DFT results

With LAK ΔSCF on r²SCAN geometries, we obtain for a Zn atom (neighbours O at 1.82, 1.91 and 1.98 Å; nearest metal Ga at 2.78 Å; 2.32 Å from the defect) at an O vacancy (charge +2; the missing O was bonded to 1 In, 1 Ga and 1 Zn; nearest metals Ga at 2.2 Å, In at 2.3 Å, Zn at 2.3 Å, Zn at 2.7 Å and Zn at 3.2 Å) in amorphous InGaZnO₄ quenched at 3 K/ps (remark: not checked against measurements; a learned potential made the glass; without the cell's charged background, about 0.2 eV higher per unit of positive charge) a core-level Zn 2p binding-energy shift (relative to its element's mean in the defect-free film) of 0.74 eV.